According to WC, the orthorhombic PtSi(001) surface (space group Pnma) (6.0 Å thick film) (remark: doubtful: it includes the strain energy of another functional's geometry) has a surface formation energy of 1.79 J m-2.
At the PBE level, neutral interstitial O (O_{i}) in α-Ga4GeO8 (cell size N_atoms = 26) shows a maximum host-atom displacement Δr_max of 0.931 Å.
At the PBEsol level, orthorhombic ordered Si0.5Sn0.5 (space group Ama2) shows a N(E) within ~0.4 eV of EF of 0.386 states/eV per atom.
According to GFN1-xTB (tight binding), N replacing C (N_{C}) (site 2 of 5) in 15R-CSi (space group R3m) (1 of 20 replaced) has a calculated max. energy gap near EF of 2.083 eV and a calculated energy gap between occupied and unoccupied states of 0.000 eV. Measurements on undoped CSi (15R, R3m) find a band gap of 3.02 eV (0 K, indirect).
At the PBEsol level, cubic ordered Ga0.25Al0.75N (space group P-43m) shows a lattice parameter a of 4.407 Å, a D_calc of 4.011 g/cm3, a mean nearest-neighbour distance of 1.902 Å and a mean separation ⟨d⟩ between gallium and its 4 closest neighbors of 1.949 Å.
According to PBE+D4, the tetragonal Br4Cd3F2(100) surface (space group I4/mmm) (12.2 Å thick film) has a calculated band gap Eg of 1.79 eV.
According to PBE, a (0001) film of Pb (with a thickness of about 12 Å) has a lattice parameter a of 3.539 Å, a mean nearest-neighbour distance of 3.442 Å and a vertical height h between the lowest and highest atoms of 8.705 Å.
At the PBE level, Mg2SiGeO6 (space group R3) shows a formation enthalpy of -2.35 eV per atom.